Calculated properties

Formula	Symmetry	Case	Functional	Peak n-type ZT at 300 K with the calculated lattice thermal conductivity
monoclinic KTl3Te2SeS	P21, monoclinic	temperature: 300, bands: hse06, carriers: electrons, doping: 19	derived from AMSET without the carriers' screening of phonons (r2SCAN's bands fitted to HSE06's, with spin-orbit coupling), and from the phonons' Boltzmann equation (r2SCAN+rVV10)	0.38
orthorhombic In2S3	Fddd, orthorhombic	temperature: 300	derived from AMSET without the carriers' screening of phonons (r2SCAN's bands fitted to HSE06's, with spin-orbit coupling), and from the phonons' Boltzmann equation (r2SCAN)	0.12
tetragonal Ag2CdGeTe4	I-4, tetragonal	temperature: 300, bands: hse06, carriers: electrons, doping: 19	derived from AMSET without the carriers' screening of phonons (r2SCAN's bands fitted to HSE06's, with spin-orbit coupling), and from the phonons' Boltzmann equation (r2SCAN+rVV10)	0.24